Simulation summary

When Ga2Al2B3Sb7 (space group I-4m2) is calculated with hybrid DFT (HSE06), the computed minimum direct band gap is 0.583 eV.
When BaSi2 (space group P6/mmm, No. 191) (under biaxial strain of -3% in the (11-20) plane, other dimensions fixed) is calculated with M06-SX (remark: doubtful), the total energy per atom referenced to zero strain is 20.96 meV per atom.
We ran hybrid DFT (HSE06) on ScIr2Ga (space group Fm-3m) and found that its lowest zone-center optical phonon frequency (negative if imaginary) is 162.8 cm-1.
We ran hybrid DFT (HSE06) on delafossite LaCuO2 ((0001) biaxial strain, ε = +2.4%) and found that its lowest zone-center optical phonon frequency (negative if imaginary) is 110.0 cm-1.
When BaMg4Ga2Pb (space group P4/mmm) is calculated with hybrid DFT (HSE06), the electronic DOS in a window of about ±0.2 eV centered on the Fermi energy is 0.311 states/eV per atom, the Hill-averaged shear modulus G_H is 28.05 GPa, the isotropic Young's modulus in the Voigt–Reuss–Hill (VRH) scheme is 67.98 GPa, the elastic tensor component C11 is 72.54 GPa, the elastic tensor component C12 is 21.04 GPa and the elastic tensor component C13 is 23.43 GPa.
When Be3ZnS3Te (space group R3m, No. 160) is calculated with PET-MAD-S 1.6 (machine-learned potential), the elastic tensor component C44 is 42.98 GPa, the ν_VRH is 0.240, the longitudinal wave velocity of the polycrystalline aggregate is 6.179 km/s, the transverse sound velocity v_t of the polycrystalline aggregate is 3.613 km/s and the θ_D^el is 459.3 K.
When GeSiC (space group Imm2) (-3% uniaxial strain along [100]) is calculated with PET-OMAD-S (machine-learned potential), the lowest zone-center optical phonon frequency (negative if imaginary) is 157.2 cm-1.
When K2Pb2S3 (space group C2/m, No. 12) is calculated with hybrid DFT (HSE06), the lowest zone-center optical phonon frequency (negative if imaginary) is -32.31 cm-1.